Computed values

amorphous InGaZnO4 of low density (5.53 g/cm³), O atom (bonded to 1 Ga and 2 Zn at 1.83 to 1.91 Å), defect-free, quenched sample 7 by r2SCAN (remark: such values missed their lab check; a learned potential made the glass) → oxygen-17 quadrupolar coupling C_Q 5.33 MHz, EFG tensor asymmetry 0.38